Computed values

Q: What does r2SCAN+rVV10 give for one triplet O2 molecule in Y2O3 in non-crystalline form (remark: not checked against measurements; a learned potential made the glass; the search can miss sites where the gas takes an electron or reacts; for the intact gas, which may also react with the glass; may be too low, as a cell with no path isn't counted; in some cells the gas reacts beyond the saddle, or the gas is partly an ion, which semilocal DFT favours, or some of the gas's spin passes to the glass, or a lower path may be missing, or counted from a lower form of the glass, or the top is approximate, as no saddle converged, or one of the path's saddles is unconfirmed, so the barrier may be too low, or the barrier is only a lower bound for its path)?
A: The median diffusion activation energy E_D (3 cells, maximum along the most favourable pathway through the glass, measured from the most stable site) is 2.09 eV and the migration energy E_m including zero-point energy (highest point of the easiest path across the glass, relative to the most stable site, 3-cell median) is 2.11 eV.